First-principles data

Nb3Mo5 in Im-3m, neutral Mo-on-Nb antisite, 32-atom cell, Nb-rich
functional: DFT-r2SCAN
formation energy: 0.4 eV

monoclinic CaPb2SnTe4 in P2/m, neutral Va_Te (next to 1 Ca, 3 Pb and 2 Sn), 32-atom cell, chemical potentials of the pure elements
functional: DFT-r2SCAN
formation energy: 2.5 eV

trigonal Mg3Y3CuZnGa in P3, neutral Va_Y, 27-atom cell, chemical potentials of the pure elements
functional: DFT-r2SCAN
formation energy: 3.2 eV

rhombohedral Ag3SbSe3 in R-3, neutral Se_Sb, 28-atom cell, chemical potentials of the pure elements
functional: mBEEF
remark: doubtful: it includes the strain energy of another functional's geometry
formation energy: 2.0 eV

Co2GaGe in Fm-3m, neutral Ge-on-Co antisite, 32-atom cell, from the pure elements
functional: PET-OMat-S (machine-learned potential)
formation energy: 2.6 eV

triclinic Ga6Al2N3As5 in P1, neutral As_i, 32-atom cell, chemical potentials of the pure elements
functional: r²SCAN+D3(BJ)
remark: doubtful: it includes the strain energy of another functional's geometry
formation energy: 2.3 eV

Cd3Hg3S5Te in Cm, neutral S vacancy (site 3 of 3), 36-atom cell, from the pure elements
functional: DFT (LDA)
remark: doubtful: it includes the strain energy of another functional's geometry
formation energy: 2.3 eV

Y3GeTe2 in P-3m1, neutral H interstitial, 24-atom cell, from the pure elements
functional: DFT-PBEsol
formation energy: 0.1 eV

hexagonal ScPt2Zn3 in P6/mmm, neutral Zn_Pt, 36-atom cell, chemical potentials of the pure elements
functional: MACE-MPA-0 (machine-learned potential)
formation energy: 0.9 eV

hexagonal CsLaTe2 in P63/mmc, neutral Te_i, 32-atom cell, chemical potentials of the pure elements
functional: DFT-HSE06
remark: doubtful: it includes the strain energy of another functional's geometry
formation energy: 1.1 eV

trigonal Cd5HgSeTe5 in P3m1, neutral Te_i, 36-atom cell, chemical potentials of the pure elements
functional: MACE-MPA-0 (machine-learned potential)
formation energy: 1.0 eV

SrIrZnO5 in C2/c, neutral O vacancy (site 1 of 3), 32-atom cell, from the pure elements
functional: DFT-PBEsol
remark: doubtful
formation energy: 2.4 eV